Calculations on interstitial O near the a-Al2O3/a-SiO2 interface (5.5 Å from interface 2 in a-Al2O3, bonded to 1 O for q = +2 and to 2 Al for q = -2) with HSE (remark: one site in one model; the glass itself may hold the carrier; includes a wider rearrangement of the stack; not converged with the cell's size; an unsure charge correction; this method missed its lab check; includes rebonding) yield an energy of the vertical +2 → +1 charge transition level measured from the valence band edge of amorphous Al2O3 of 2.31 eV, a relaxation energy after the vertical transition from charge +2 to +1 of 2.01 eV and a ΔQ = (Σ mi ΔR_i²)^½ between charge states +2 and +1 of 3.4 amu^½ Å.